Calculations on MoNb₄Si [#65] with PET-OMat-S (machine-learned potential) yield a formation enthalpy of -0.2 eV per atom. Calculations on NbNi2 [Immm] with r²SCAN yield a formation enthalpy of -0.2 eV per atom. Calculations on PdBaAs [#187] with HSE06 yield a formation enthalpy of -1.1 eV per atom. Calculations on Cd₅S₄Se [#82] with BLYP (remark: doubtful: it includes the strain energy of another functional's geometry) yield a formation enthalpy of -0.7 eV per atom. With HSE06, we obtain for Ba2Nb2Se2OF2 [I4/mmm] a formation enthalpy of -2.3 eV per atom. Calculations on RhCo₃Si₈ [#89] with MS2 (remark: doubtful: it includes the strain energy of another functional's geometry) yield a formation enthalpy of -0.2 eV per atom. With MACE-MPA-0 (machine-learned potential), we obtain for CoCuGa2 [I-4m2] a formation enthalpy of -0.1 eV per atom. Calculations on AgPt₂S₃ [#164] with PBEsol yield a formation enthalpy of -0.4 eV per atom. With SevenNet-0+D3(BJ) (machine-learned potential), we obtain for AlBa₃O₄F [#140] a formation enthalpy of -3.1 eV per atom. With r²SCAN, we obtain for NiCo₃Rh₂ [#12] a formation enthalpy of 0.0 eV per atom. With optB86b-vdW, we obtain for LaInGe [C2/m] (remark: doubtful: it includes the strain energy of another functional's geometry) a formation enthalpy of -0.6 eV per atom. Calculations on AlGa₂In₂P₅ [#44] with r²SCAN yield a formation enthalpy of -0.5 eV per atom.